Simulation summary

crystal, symmetry, theory, remark, theoretical energy gap [eV], measured
copper zinc rhodium oxide CuZnRhO3, "R3m, No. 160", HSE06, -, 2.7, -
NiCr3Ru4(BO3)8, P1, r²SCAN, -, 0.0, -
CaBe2Ge2-type TbIr2Si2, -, r²SCAN, 4f levels left out, 0.0, -
C1 Ge11 Li1 Mn11 O36, "P1, No. 1", HSE06, -, 2.5, -
gallium tin iodide GaSnI3, "R-3, No. 148", r2SCAN+rVV10, -, 1.4, -
Bi1 F7 O1 Te1, "P-1, No. 2", HSE06, -, 5.5, -
Al2 Ge1 Mg1 O6, "R-3, No. 148", HSE06, -, 5.1, -
Cd3 Cl1 H1 S3, "P21/m, No. 11", HSE06, -, 2.8, -
sodium scandium niobium oxide Na26ScNb7O32, "P1, No. 1", r²SCAN, -, 3.4, -
thallium bismuth indium sulfide TlBi2In3S9, "P21/m, No. 11", HSE06+D3, -, 2.3, -
Al1 O14 P4 V1, "P-1, No. 2", HSE06, -, 2.5, -
Al1 Mn10 N20 Si9, "I-4, No. 82", r²SCAN, -, 0.0, -
Cs6 F7 O11 Sb1 Te5, "P-1, No. 2", r2SCAN+rVV10, -, 4.1, -
Cd3AsCl3, Pm, r2SCAN+rVV10, -, 1.2, -
Ge2 Se1 Te2, "Cmc21, No. 36", r2SCAN+rVV10, -, 0.0, -
As1 Br2 La8 Lu1 S8 Sb1 Sc7 Se12, "P1, No. 1", G0W0 with spin-orbit coupling, -, 2.3, -
WC-type NbN, -, PBEsol, -, 0.0, "NbN (δ, cubic, Fm-3m): band gap 0 eV (a metal, no gap)"
tantalum gold nitride Ta6Au3N2, "P-31m, No. 162", r²SCAN, -, 0.0, -
RbKO, F-43m, HSE06, -, 2.9, -
Mg2Ti3Pt23 intermetallic, "P4mm, No. 99", r²SCAN, -, 0.0, -
yttrium germanide Y4Ge3, "I-43d, No. 220", r²SCAN, -, 0.0, -
F3 O3 Ta1 Zr1, "Pnma, No. 62", r²SCAN, -, 4.2, -
LaPaO4, Fd-3m, HSE06, -, 4.6, -
ReIr intermetallic, "Pmma, No. 51", r²SCAN, -, 0.0, -